cubic AlP(110) surface, slab thickness = 7.7 Å | PBE | E_vac − E_CBM 4.4 eV
MoN(10-10) surface (No. 194), slab thickness = 12.3 Å | PBEsol | WF 4.9 eV; vs observed: MoN (phase not stated): work function 5.33 eV (capacitor top electrode material)
CoNiSi₄ (No. 123), neutral Si vacancy defect, simulation box of 24 atoms | PBE | average DOS within approximately ±0.4 eV of the Fermi level 0.322 states/eV per atom
β-Ge₃N₄(0001) surface (No. 176), slab thickness = 4.7 Å | WC (remark: doubtful: it includes the strain energy of another functional's geometry) | surface energy σ 2.2 J m⁻²
half-Heusler NbRuSb(110) surface, slab thickness = 10.9 Å | PBE | surface energy σ 1.8 J m⁻²
Sc₂Ge₂Te₅ (No. 164), P at the Te position (next to 6 Ge), 1 in every 20 substituted | rev-vdW-DF2 | substitutional energy 0.6 eV
MnP, (100)-oriented film, thickness: approx. 8 Å | LDA | WF 4.9 eV
h-MgO (P63/mmc), (10-10) surface, 12.2 Å film | PBE | surface energy σ 1.1 J m⁻²; vs observed: MgO (Fm-3m): mean surface energy 1.2 J/m² (approximate experimental value)
MgZn5S6 (P3m1) | PBEsol | a-axis length 3.810 Å | lattice constant c 18.79 Å
YScN2 (C2/m), (010) surface, 5.0 Å film | PBE | E_vac − E_VBM 3.1 eV
TaZrCu(100) surface (No. 107), slab thickness = 7.2 Å | PBEsol | mean distance to the closest neighbouring atom 2.707 Å | distance between the top and bottom atomic planes of the slab 5.835 Å | shortest nearest-neighbor distance 2.618 Å
SnGeSiN₄ (No. 11), B at the Ge position, x_B = 16.7% | HSEsol | calculated largest energy gap near the Fermi level 1.789 eV | calculated electronic gap between occupied and empty levels 1.035 eV | cell spin magnetic moment 1 Bohr magnetons | maximum atom-resolved spin moment 0.464 Bohr magnetons
Na₃SbSe₃ (No. 198), neutral Se-on-Sb antisite defect, simulation box of 28 atoms | PBE | cell spin magnetic moment 0.998 Bohr magnetons | maximum atom-resolved spin moment 0.177 Bohr magnetons
WMo₂ (No. 12), Mn at the Mo position (next to 4 Mo and 4 W), 1 in every 24 substituted | PBEsol | average DOS within approximately ±0.4 eV of the Fermi level 0.622 states/eV per atom | spin polarization around the Fermi energy 7.06 % | cell spin magnetic moment 1.904 Bohr magnetons | maximum atom-resolved spin moment 1.936 Bohr magnetons
ordered Al₀.₅Ga₀.₅As₀.₂₅P₀.₂₅Sb₀.₅ (No. 6), neutral Sb vacancy defect (site 2 of 2), simulation box of 32 atoms | rSCAN (remark: doubtful: the moment doesn't fit the electron count, so bands are partly filled on this k-mesh) | cell spin magnetic moment 0.667 Bohr magnetons | maximum atom-resolved spin moment 0.044 Bohr magnetons
tetragonal PbTiO₃ | PBE | mean high-frequency relative permittivity 6.150 | isotropically averaged refractive index n(λ → ∞) 2.480; vs observed: electronic permittivity 7 (300 K), refractive index 2.668 (ceramic, at 633 nm)
Pd₂Ni₃(001) surface (No. 71), slab thickness = 13.3 Å | PBEsol | average DOS within approximately ±0.2 eV of the Fermi level 1.673 states/eV per atom | spin polarization around the Fermi energy -77.49 % | maximum atom-resolved spin moment 0.818 Bohr magnetons
Mo₃Al₃SiGe₂ (No. 5) | LDA | average DOS within approximately ±0.4 eV of the Fermi level 0.471 states/eV per atom
ordered TiTa₀.₅Nb₀.₅Ru₂ (No. 123), Hf at the Ti position (site 1 of 2), x_Hf = 25% | rSCAN (remark: doubtful) | average DOS within approximately ±0.4 eV of the Fermi level 0.778 states/eV per atom
InPS4 (C2), As substituting for S (site 1 of 2), under +0.75% of biaxial strain in the (100) plane, 12.5% As | LDA | cell spin magnetic moment 1 Bohr magnetons | maximum atom-resolved spin moment 0.738 Bohr magnetons
CrNbO₄(100) surface (No. 119), slab thickness = 7.7 Å | HSE06 | maximum atom-resolved spin moment 2.876 Bohr magnetons
MoReS₄ (No. 51), ultrathin sheet, 1-layer | LDA (remark: doubtful: it includes the strain energy of another functional's geometry) | formation enthalpy -0.7 eV/atom
L10 MgIn(110) surface, slab thickness = 9.3 Å | PBE | mean distance to the closest neighbouring atom 3.172 Å | distance between the top and bottom atomic planes of the slab 7.180 Å | shortest nearest-neighbor distance 3.165 Å
L11 NiCu (No. 166) | PBEsol | mean Fermi speed 3.516 10⁵ m/s | maximum atom-resolved spin moment 0.094 Bohr magnetons
PtAl₂, (110)-oriented film, roughly 8 Å in thickness, outermost Al sites occupied by Ga | PBEsol | average DOS within approximately ±0.2 eV of the Fermi level 0.428 states/eV per atom
InGaO₃ (No. 8), neutral In vacancy defect (6-fold site), 30-atom supercell, referenced to the pure elements | PBEsol | E_form 8.7 eV
CoCuAl(110) surface (No. 107), slab thickness = 8.0 Å | r²SCAN | WF 4.8 eV
A15 Ta₃Sn, neutral Ta vacancy defect, simulation box of 32 atoms | LDA | mean outward displacement of first-shell atoms from the defect site 0.011 Å | maximum host-atom displacement 0.067 Å
IrO₂ (No. 136), neutral O vacancy defect, simulation box of 24 atoms | BLYP | average DOS within approximately ±0.4 eV of the Fermi level 0.500 states/eV per atom
Sb2S3 (Pnma) | r²SCAN (remark: doubtful: it includes the strain energy of another functional's geometry) | formation enthalpy -0.3 eV/atom; vs observed: formation enthalpy -36 kcal/mol (298 K)
ordered Ge₀.₂₅Si₀.₇₅ (No. 166) | PBE | calculated largest energy gap near the Fermi level 0.588 eV | calculated electronic gap between occupied and empty levels 0.588 eV
Bi2SnGeO7 (Imma) | PBE (remark: doubtful: the cell and its end members may not have kept one structure) | energy of mixing ΔE_mix (reference states: Bi₂Sn₂O₇ and Bi₂Ge₂O₇, both in space group Fd-3m) -0.036 meV atom⁻¹